In3Pb7O2 [Cmmm] | MACE-MPA-0 (machine-learned potential) | lowest ω_opt(Γ) (< 0 if imaginary): -119.6 1/cm
HfMo5 [Cmmm] | SevenNet-l3i5 (machine-learned potential) | lowest ω_opt(Γ) (< 0 if imaginary): 102.2 1/cm
C10H6O6 [C2/c], at 1.5 GPa | HSE06+D3(BJ) | lowest ω_opt(Γ) (< 0 if imaginary): 62.23 1/cm
AgInSe2 [Ama2] | MACE-MPA-0 (machine-learned potential) | lowest ω_opt(Γ) (< 0 if imaginary): 15.70 1/cm
Zn2Au2Co2ZrHf [P-4m2] | SevenNet-l3i5 (machine-learned potential) | lowest ω_opt(Γ) (< 0 if imaginary): -41.61 1/cm
KHCl2 [R-3m] | BEEF-vdW | lowest ω_opt(Γ) (< 0 if imaginary): -43.09 1/cm
Ga5BP4Sb2 [P3m1] | PET-OMAD-S (machine-learned potential) | lowest ω_opt(Γ) (< 0 if imaginary): 35.63 1/cm
Ti2N2S [Cmc21], +2% uniaxial strain along [001], other dimensions held | DFT (PBEsol) | lowest ω_opt(Γ) (< 0 if imaginary): 63.21 1/cm | average high-frequency dielectric constant: 7.955 | mean long-wavelength refractive index: 2.821
Pb2AuPtLa [P4/nmm] | PET-MAD-S 1.6 (machine-learned potential) | lowest ω_opt(Γ) (< 0 if imaginary): -34.30 1/cm
Cd2AuPtLa [P4/nmm] | PET-MAD-S 1.6 (machine-learned potential) | lowest ω_opt(Γ) (< 0 if imaginary): 39.50 1/cm
Ag4Be2SiGeS8 [Amm2] | PET-MAD-S 1.6 (machine-learned potential) | lowest ω_opt(Γ) (< 0 if imaginary): 33.11 1/cm
aluminium monoselenide, 2D sheet | DFT-LDA | lowest ω_opt(Γ) (< 0 if imaginary): 58.66 1/cm
ScSiGe [Cmcm] | DFT (PBEsol) | lowest ω_opt(Γ) (< 0 if imaginary): 44.00 1/cm
RhIrMoAl [Pmmm] | DFT (PBEsol) | lowest ω_opt(Γ) (< 0 if imaginary): -35.36 1/cm
HfZrRuCo [F-43m] | MACE-MPA-0 (machine-learned potential) | lowest ω_opt(Γ) (< 0 if imaginary): 129.6 1/cm
AgLi3H4Se4 [P2] | DFT (PBEsol) | lowest ω_opt(Γ) (< 0 if imaginary): 44.51 1/cm | average high-frequency dielectric constant: 4.358 | mean long-wavelength refractive index: 2.087
Rh3CaGe2 [P6/mmm] | hybrid DFT (HSE06) | lowest ω_opt(Γ) (< 0 if imaginary): 67.15 1/cm
InCo2Ni2Pd [P3m1] | SevenNet-l3i5 (machine-learned potential) | lowest ω_opt(Γ) (< 0 if imaginary): 58.97 1/cm
PbSi4 [Imm2] | DFT (PBEsol) | lowest ω_opt(Γ) (< 0 if imaginary): 34.71 1/cm
TiMg2S4 [P-3m1] | DFT (PBEsol) | lowest ω_opt(Γ) (< 0 if imaginary): 90.16 1/cm | average high-frequency dielectric constant: 6.007 | mean long-wavelength refractive index: 2.451
SnCoCuAg [Pmmm] | DFT (r2SCAN) | lowest ω_opt(Γ) (< 0 if imaginary): 74.20 1/cm
Zn6Au2AgTa3 [Cmmm] | hybrid DFT (HSE06) | lowest ω_opt(Γ) (< 0 if imaginary): 39.24 1/cm
SrMgCdSi2 [P42/mmc] | PET-OMat-S (machine-learned potential) | lowest ω_opt(Γ) (< 0 if imaginary): 54.78 1/cm
C18H16S2 [P2_1/c], at 4.5 gigapascals | rVV10 | lowest ω_opt(Γ) (< 0 if imaginary): 55.62 1/cm